Calculated properties

According to rev-vdW-DF2, AbA BcB-stacked Janus bilayer MoSSe (Se-Mo-S/S-Mo-Se) (under 8 GPa of vertical compressive stress, atomic planes lettered upward, capitals mark anions) (remark: not checked against measurements) has an electrostatic potential step (vacuum above minus below) of -158.1 mV, an interlayer shear mode of rigid layers of 37.2 cm-1, an interlayer breathing mode of rigid layers of 66.3 cm-1, a splitting of the top two valence bands at K of 171 meV and a mean electrostatic potential at the upper layer's atoms minus the lower's of -154.4 mV.
According to optB86b-vdW, an AbC–AccA-stacked antiparallel van der Waals heterobilayer of GaSe-type AlSe on SnS2 (registry given bottom first, anions in caps, strained to a shared lattice constant a) (remark: not checked against measurements) has an electrostatic potential step (vacuum above minus below) of 163.2 mV, an interlayer shear mode of rigid layers of 17.7 cm-1 and an interlayer breathing mode of rigid layers of 32.0 cm-1.
At the HSE06-D3(BJ) on r²SCAN+rVV10 geometries level, a bilayer of SnSSe (Se-Sn-S from the bottom) on ZrSe2 in AbC AcB stacking (sites lettered from the bottom, anions in capitals, strained to a common lattice) (remark: not checked against measurements) shows an electrostatic potential step (vacuum above minus below) of -266.1 mV.
At the HSE06-D3(BJ) on r²SCAN+rVV10 geometries level, a bilayer of WSiGeN4 (N-Si-N-W-N-Ge-N from the bottom) on MoSi2N4 in AbBcBbA BcCaCcB stacking (registry given bottom first, anions in caps, strained to a shared lattice constant a) (remark: not checked against measurements) shows an electrostatic potential step (vacuum above minus below) of -421.3 mV.
According to optB86b-vdW, a bilayer of α-In2Se3-type Ga2Te3 (fourfold side down) in AbBcA CbBaC stacking (bottom-up stacking notation, uppercase anions) (remark: not checked against measurements; rough, as the gap is nearly or fully closed; a layer's own planes slip at some shifts, so it may keep its form only by symmetry) has an electrostatic potential step (vacuum above minus below) of -875.8 mV, an interlayer shear mode of rigid layers of 12.8 cm-1 and an interlayer breathing mode of rigid layers of 19.6 cm-1.
According to optB86b-vdW, a bilayer of GaSe-type Ga2SSe (Se-Ga-Ga-S from the bottom) on HfS2 midway between AbC AccA and AbC BaaB stacking (registry given bottom first, anions in caps, strained to a shared lattice constant a) (remark: not checked against measurements) has an electrostatic potential step (vacuum above minus below) of -209.4 mV.
At the optB86b-vdW level, a bilayer of GaSe-type GaInSe2 (Se-Ga-In-Se from the bottom) on SnSe2 midway between AbC AbbA and AbC BccB stacking (registry given bottom first, anions in caps, strained to a shared lattice constant a) (remark: not checked against measurements) shows an electrostatic potential step (vacuum above minus below) of -125.6 mV.
According to optB86b-vdW, a bilayer of ZrSSe (Se-Zr-S from the bottom) on HfSe2 in AbC BcA stacking (sites lettered from the bottom, anions in capitals, strained to a common lattice) (remark: not checked against measurements) has an electrostatic potential step (vacuum above minus below) of 11.6 mV, an interlayer shear mode of rigid layers of 10.0 cm-1 and an interlayer breathing mode of rigid layers of 30.3 cm-1.